DFT results

Q: What does r2SCAN give for ThRh2B2C in I4/mmm?
A: The reflectance (λ = 450 nm) is 52 %, the reflectance (λ = 550 nm) is 50 %, the reflectance (λ = 633 nm) is 51 % and the reflectance (λ = 650 nm) is 52 %.

Q: What does r2SCAN give for tetragonal BaPt2O4 in I4_1/a, no. 88?
A: The reflectance (λ = 450 nm) is 16 %, the reflectance (λ = 550 nm) is 7 %, the reflectance (λ = 633 nm) is 3 % and the reflectance (λ = 650 nm) is 4 %.

Q: What does r2SCAN+rVV10 give for tetragonal Ba5SnI4 in I4/m, no. 87?
A: The reflectance (λ = 450 nm) is 20 %, the reflectance (λ = 550 nm) is 20 %, the reflectance (λ = 633 nm) is 25 % and the reflectance (λ = 650 nm) is 26 %.

Task: estimate the r2SCAN result for monoclinic CaAu3Si2 in C2/m, no. 12.
Answer: reflectance (λ = 450 nm) 48 %, reflectance (λ = 550 nm) 54 %, reflectance (λ = 633 nm) 58 % and reflectance (λ = 650 nm) 59 %